Computed values

[HSE06 on r2SCAN geometries] amorphous InGaZnO4 (cooled at 270 K/ps), In atom (bonded to 6 O; 3.85 Å from the defect) at an O vacancy holding one H (charge -1; as H on metal; the missing O was bonded to 1 In and 3 Zn; nearest metals In at 1.6 Å, In at 1.8 Å, Zn at 2.0 Å, Zn at 3.6 Å and In at 3.9 Å) (remark: such values missed their lab check, which had only other elements; a learned potential made the glass; metals trap two of the electrons, and in HSE06 such forms are almost never as stable as charge +1; includes a lasting rearrangement of the glass): ¹¹⁵In NMR quadrupolar coupling parameter C_Q = 172 MHz